Simulation summary

interstitial oxygen near the interface between amorphous Al2O3 and the underlying amorphous In3GaZn2O8, 2.7 Å into the amorphous In3GaZn2O8 from interface 1, bonded to 1 In + 1 O + 1 Zn at charge +1, bonded to 2 Ga + 1 In at charge -2 | HSE06 (remark: one site in one model; the glass itself may hold the carrier; the defect moves or rebonds away from this site; not converged with the cell's size; this method missed its lab check; includes rebonding) | mass-weighted displacement ΔQ between charge states 0 and -2: 24.3 amu^½ Å
monoclinic ZrO2 (P2_1/c), zinc-for-zirconium substitution, total spin moment of 0 μB in the 0 charge state and 1 μB in the -1 charge state | HISS (remark: one charge is never the lowest (negative U); one vibration describes it poorly; the host also self-traps holes; such barriers missed their lab check, and real ones can be far lower) | classical barrier for hole capture at charge state -1 (configuration-coordinate diagram): 0.32 eV
adsorption system BOC(CF3)(CHC(CF3)(O)) on rhodium (100) | r2SCAN+rVV10//rev-vdW-DF2 (remark: the same calculation in rev-vdW-DF2 missed its lab check) | formation energy against BH3(g), H2O(g), CH4(g), HF(g) and H2(g): 5.51 eV
the reaction SiCl3N(CH3)2* → SiCl2N(CH3)2* + Cl* on Si-terminated HfSi(210) (axes b < c < a) | RPBE//rev-vdW-DF2 (remark: not checked against measurements) | ΔE of reaction with adsorbates at infinite separation: -1.77 eV
vacancy-compensated Sc-doped Pca2₁ Hf0.5Zr0.5O2, Sc on 12.5% of cation sites and vacancies on 3.12% of O sites, (001) thin film, in-plane biaxial strain -2%, one Hf14Zr14Sc4O62 quasirandom supercell, homogeneous ferroelectric switching along the Pbcm path in which O²⁻ penetrates the cation planes | r2SCAN (remark: not checked against measurements; the polar phase is strongly distorted) | ferroelectric switching barrier: 172.6 meV per formula unit | energy difference between the reversed and initial states at fixed dopant positions: 17.0 meV per formula unit | P_s along c (ΔP/2): 74.9 μC cm⁻²
amorphous Zr2Al2O7, reaction Al-O + H2 → Al-H + H-O of one molecule with one Al-O bond, at one 1.73 Å bond picked as typical, with the attacked Al bonded to 4 O, and the leaving O to 2 Al and 1 Zr at angles of 117° and 130° to the bond | rev-vdW-DF2 on r2SCAN+rVV10 geometries (remark: the same calculation in r2SCAN+rVV10 missed its lab check on reaction energies; a learned potential made the glass; the search is unsure in glasses with a metal; the attacked bond doesn't fully break) | E(product) − E(empty glass) − E(free molecule): 1.21 eV
reaction W(C6H6)2(g) + 15 O3(g) → W(s) + C6H6(g) + 6 CO2(g) + 15 O2(g) + 3 H2O(g) | r2SCAN+rVV10//rev-vdW-DF2 (remark: this method missed its lab check, putting depositions too far uphill) | ZPE-uncorrected reaction energy (electronic energies only): -60.23 eV | reaction free energy at 200 °C with each gas at 1 bar: -66.24 eV | reaction free energy at 300 °C with each gas at 1 bar: -67.56 eV | reaction free energy at 400 °C with each gas at 1 bar: -68.84 eV
amorphous Ga-Zn mixed oxide with a molar Ga-to-Zn ratio of 2:1, Ga atom (bonded to 5 O; 3.46 Å from the defect) at interstitial H (charge -1; as H on metal; nearest metals Zn at 1.6 Å, Ga at 1.9 Å, Ga at 2.9 Å, Ga at 2.9 Å and Ga at 3.0 Å) | HSE06 on r2SCAN geometries (remark: such values missed their lab check; a learned potential made the glass; usually not the lowest form at this charge; the sign means little, as η is near 1) | nuclear quadrupole coupling constant C_Q of ⁷¹Ga: -10.2 MHz
TiN/Al0.86B0.14N/TiN stack in short circuit ((0001)-oriented wurtzite film, N-terminated (111) electrodes), 8 cation planes thick, ordered alloy with zigzag chains of the rarer cation, rock-salt TiN strained to fit the film, single domain, at the interface that the polarization points toward | r2SCAN+rVV10 (remark: not checked against measurements; an electrode reconstructed; an interface reacted) | number of contacts per unit area between film Al and electrode N atoms: 10.8 per nm² | shortest contact distance between film Al and electrode N atoms: 1.91 Å | average Al–N contact length (Al in the film, N in the electrode): 1.98 Å | number of contacts per unit area between film Al and electrode Ti atoms: 14.3 per nm² | shortest contact distance between film Al and electrode Ti atoms: 2.90 Å | average Al–Ti contact length (Al in the film, Ti in the electrode): 3.08 Å
β-ZrF4(100) surface, ligand transfer F* + Ga(NMe2)3 → NMe2* + GaF(NMe2)2, which hands NMe2 to a top Zr atom (originally bonded to 6 F), A = 1.54 nm² per surface cell | rev-vdW-DF2//r2SCAN+rVV10 (remark: not checked against measurements) | energy of the most stable bound state found, relative to the separated reactants: -1.98 eV | reaction energy from the most strongly bound state found to the separated products: 1.93 eV
transition state of the gas-phase oxygen transfer RhH(PF3)3 + N2O → RhH(O)(PF3)3 + N2, step 1 of the 2-step triplet mechanism | ωB97X-D3(BJ) | magnitude of the imaginary vibrational frequency: 36 cm⁻¹ | length of the additional Rh-N bond between the two reactants: 2.75 Å | bond order (Mayer) of the additional Rh···N bonding interaction between the reactants: 0.19 | Hirshfeld charge of the first reactant fragment: 0.40 e | total spin population on the atoms of the first reactant: 1.00
4H-SiC, magnesium–chlorine complex (Mg_Si–Cl_C), 4H polytype, charge 0, spin 1/2, on the hexagonal site of C and the quasi-cubic site of Si, about C1 symmetry, nucleus: Si with 4 C at 1.88 to 1.89 Å and 1 Si at 2.61 Å, 2.61 Å from the atom with the most spin | HSE06 (remark: the isotropic part lacks core polarization) | smallest-magnitude principal value of the ²⁹Si hyperfine tensor: -28.4 MHz | ²⁹Si A-tensor principal component of second-largest magnitude: -28.6 MHz | largest-magnitude principal value of the ²⁹Si hyperfine tensor: -32.7 MHz
elementary step N(CH3)2* → CH3NCH2* + H* at the Al/Ru-terminated (110) surface of RuAl | optB88-vdW//rev-vdW-DF2 (remark: the same calculation in rev-vdW-DF2 missed its lab check) | forward activation barrier from the adsorbed reactant: 0.36 eV
O-adsorbed Ir(111) (θ = 7.9 O/nm², initially adsorbate-free surface), reaction H2O(g) → O(surface) + H2(g), A = 0.76 nm² per surface cell | r2SCAN+rVV10 (remark: this method missed its lab check) | ΔE_r averaged over coverage from 0 to this value: 0.69 eV
gaseous Pt(OH)2, name: dihydroxoplatinum | G0W0@ωB97X-D3(BJ)//ωB97X-D3(BJ) (remark: not checked against measurements; a ground state's spin is unsure) | ionization energy of occupied level 7, counted from the highest, degenerate levels grouped: 11.4 eV | ionization energy of occupied level 8, counted from the highest, degenerate levels grouped: 11.8 eV | ionization energy of occupied level 9, counted from the highest, degenerate levels grouped: 12.5 eV | ionization energy of occupied level 10, counted from the highest, degenerate levels grouped: 12.8 eV | ionization energy of occupied level 11, counted from the highest, degenerate levels grouped: 13.6 eV | ionization energy of occupied level 12, counted from the highest, degenerate levels grouped: 14.5 eV
gaseous Mn(SiH3)(CO)5, name: pentacarbonyl(silyl)manganese | ωB97M-V//ωB97X-D3(BJ) | manganese 3d content of the orbital vacated by vertical electron removal: 74 % | oxygen 2p content of the orbital vacated by vertical electron removal: 13 % | carbon 2p content of the orbital vacated by vertical electron removal: 9 % | r_rms of the orbital vacated on vertical ionisation: 1.5 Å
zincite (ZnO), nitrogen–silver complex (N_O–Ag_Zn), energetically preferred configuration in each charge state | r2SCAN (remark: not checked against measurements) | (0/-1) defect level above the top of the valence band: 0.69 eV | d(E_T − E_V)/dp, 0/-1 level: 2 meV/GPa | pressure coefficient of the (0/-1) transition level relative to the conduction band, as depth below the CBM: 9 meV/GPa
reaction AlH(N(CH3)3)* → AlH* + N(CH3)3* on Al/Cu-terminated η2-CuAl(001) (axes b < c < a) | rev-vdW-DF2 (remark: this method missed its lab check) | forward activation barrier from the adsorbed reactant: 0.71 eV
Nb1 Si2 (P6_222), Pd dissolved, chemical-potential range limited by precipitation of the pure elements or by vacancies forming spontaneously, without other compounds as competing phases | r2SCAN (remark: this method missed its lab check; this route is in doubt) | activation energy for Nb-vacancy-mediated diffusion at equilibrium under Nb-rich conditions, referenced to the most stable site: 10.27 eV | Si-rich equilibrium activation enthalpy of diffusion via V_Nb, with its most stable site as the zero of energy: 6.86 eV
reaction of MoOCl4 with HBr to form MoOBrCl3 and HCl in the gas phase | r2SCAN-D4//ωB97X-D3(BJ) (remark: the same calculation in ωB97M-V missed its lab check on activation energies) | enthalpic barrier at 298 K from infinitely separated reactants along the singlet reaction path: 25.7 kJ mol⁻¹
beta-Si3N4, silver-for-silicon substitution, charge +1, spin 2, about Cs symmetry, nucleus: Ag with 4 N at 2.02 to 2.05 Å, part of the defect, 2.03 Å from the atom with the most spin | PBEsol on HSE06 geometries (remark: the ground state is unsure) | atomic spin population (Voronoi partitioning): 0.655 electrons
amorphous indium gallium zinc oxide with an atomic ratio of In:Ga:Zn = 2:1:3, Zn atom (bonded to 4 O; 3.10 Å from the defect) at an O vacancy holding one H (charge -1; as H on metal; the missing O was bonded to 3 In and 1 Zn; nearest metals In at 2.0 Å, Zn at 2.4 Å, In at 2.4 Å, In at 2.5 Å and Zn at 2.9 Å) | r2SCAN (remark: not checked against measurements; a learned potential made the glass; metals trap two of the electrons, and in HSE06 such forms are almost never as stable as charge +1; includes a lasting rearrangement of the glass; without the cell's charged background, about 0.2 eV higher per unit of positive charge; with the core hole its sign may differ) | initial-state ΔBE(Zn 1s) vs. the Zn mean in the defect-free film: -0.05 eV | defect-induced initial-state shift in the Zn 1s binding energy of the same atom: 0.08 eV
amorphous InGaZnO4 with 6.9 OH per nm², surface O atom (bonded to Ga and In, and to In of the adsorbate; 2.0 Å below the adsorbate-free surface's top heavy atom; one of 2 alike) beside the adsorbed product of the step O-InCl2* + H2O → O-InCl(OH)* + HCl (earlier: InCl3 monomer binds at O-H and loses Cl as HCl), coverage 0.86 per nm² | r2SCAN on r2SCAN+rVV10 geometries (remark: one small patch, and a learned potential made the glass; the surface is metastable, as it has a lower form; the product may have lower forms) | ground-state QTAIM charge of O: -1.26 e | Bader charge of O with the core hole (hole charge included): -0.78 e | full span of initial-state O 1s XPS shifts within the set of like atoms (highest − lowest): 0.12 eV
gas-phase ligand-exchange reaction MoH(O)2I + SiH4 → MoH2(O)2 + SiH3I | ωB97X-D3(BJ) | length of the reacting Mo–I bond in the first reactant: 2.57 Å | MBO(Mo–I) for the reacting bond in the first reactant: 1.12 | Hirshfeld stockholder charge of the first reactant's molybdenum atom: 0.79 e | length of the reacting Si–H bond in the second reactant: 1.48 Å | BO_Mayer(Si–H) of the reacting bond in reactant 2: 0.96 | q(Si) (Hirshfeld, second reactant): 0.29 e
amorphous Ga-Zn mixed oxide with a molar Ga-to-Zn ratio of 1:5, O atom (bonded to 1 Ga and 2 Zn; 3.07 Å from the defect) at an O vacancy (charge +2; the missing O was bonded to 4 Zn; nearest metals Zn at 2.1 Å, Zn at 2.4 Å, Zn at 2.6 Å, Zn at 3.0 Å and Ga at 3.2 Å) | r2SCAN (remark: such values missed their lab check; a learned potential made the glass; includes a lasting rearrangement of the glass) | NQCC C_Q for ¹⁷O: 2.66 MHz | quadrupolar asymmetry parameter η_Q: 0.39
amorphous indium gallium zinc oxide with an atomic ratio of In:Ga:Zn = 2:3:1, O atom (bonded to 1 In and 2 Ga at 1.85 to 2.10 Å), defect-free, melt-quenched sample 8 | r2SCAN (remark: such values missed their lab check; a learned potential made the glass) | NQCC C_Q for ¹⁷O: 4.91 MHz | quadrupolar asymmetry parameter η_Q: 0.43
gaseous Bi(NMe2)3, name: tris(dimethylamido)bismuth | binary-encounter-Bethe (BEB) theory on G0W0 levels//ωB97X-D3(BJ) (remark: not checked against measurements) | electron collisional ionisation rate coefficient in a Maxwellian plasma with kT_e = 2 eV: 1.5e-15 m³/s | electron collisional ionisation rate coefficient in a Maxwellian plasma with kT_e = 3 eV: 9.4e-15 m³/s | electron collisional ionisation rate coefficient in a Maxwellian plasma with kT_e = 5 eV: 5.1e-14 m³/s | electron collisional ionisation rate coefficient in a Maxwellian plasma with kT_e = 10 eV: 2.4e-13 m³/s
the aqueous cleavage of the Ge-Si bond of Ge(SiH3)2(OH)-SiH3 (a cluster model of SiGe) by water (helped by H3PO4), 3 further explicit waters, etchant at 1 mol/L, direct path with no adduct | ωB97M-V/SMD//B3LYP-D4 (remark: this method missed its lab check; the change with temperature is unreliable; ωB97M-V's barriers for Ge and SiGe are far above those from measured etch rates) | largest free energy barrier at 80 °C measured from the reactants or any preceding minimum: 185.1 kJ mol⁻¹ | per-bond log10 TST rate (rate in s⁻¹) for 1 M etchant at T = 80 °C: -14.5 | largest free energy barrier at 160 °C measured from the reactants or any preceding minimum: 201.1 kJ mol⁻¹ | per-bond log10 TST rate (rate in s⁻¹) for 1 M etchant at T = 160 °C: -11.3
adsorbate-free rutile-type SnO2(110), ordered monolayer of the carboxylic acid C7HF5O2 (R-COOH → RCOO* + H*, R = pentafluorophenyl, H* on a surface anion), Γ = 2.33 molecules nm⁻², 1/cell | optB88-vdW on rev-vdW-DF2 geometries (remark: this kind of calculation missed its lab check; sensitive to the slab's thickness; such changes were mostly too negative) | surface-dipole contribution to the work function change on coating (vacuum-level step, no band bending): -1.28 eV
Si2 Zr1 (Cmcm), vacancy–nitrogen complex (V_Si–N_i), vacancy on the 4c Si site whose nearest neighbor is Si at 2.39 Å, in a hole beside the vacant site | RPBE (remark: not checked against measurements) | formation energy relative to that of off-center N on Si's site, at the 4c Si site whose nearest neighbor is Si at 2.39 Å: -0.12 eV | ΔE_f relative to the most stable N site (Zr-rich limit set by E_f = 0 for a native defect): 0.00 eV | ΔE_f relative to the most stable N site (Si-rich limit set by E_f = 0 for a native defect): 1.99 eV | ΔE_f relative to the most stable N site (midpoint chemical potentials): 0.00 eV
periclase (MgO), nitrogen–fluorine complex (N_O–F_O), charge +1, spin 1/2, about C2 symmetry, nucleus: O with 6 Mg at 2.08 to 2.14 Å, 2.96 Å from the atom with the most spin, mean of 2 alike | HSE06 | isotropic part of the ¹⁷O hyperfine tensor: -0.70 MHz | axial component of the ¹⁷O hyperfine tensor, (A∥ − A_iso)/2: -1.63 MHz | ¹⁷O nuclear quadrupole coupling e²Qq/h: 0.37 MHz | electric field gradient asymmetry parameter: 0.65 | atomic spin population (Voronoi partitioning): 0.007 electrons | site-projected net spin of p character (PAW sphere): 0.006 electrons
otherwise H-covered Si(001)-2×1, reaction F* + H* → HF(g) (recombinative desorption) at facing atoms of two dimer rows (Si-F and Si-H), 2.36 nm² cell | r2SCAN+rVV10 (remark: its k-points omit Γ, so the gap may be too wide) | energy of the slab's highest occupied state with respect to vacuum prior to reaction: -5.47 eV | E_LUMO − E_vac of the slab before reaction: -3.51 eV | vacuum-referenced highest occupied level of the reacted slab once any volatile product has desorbed: -5.12 eV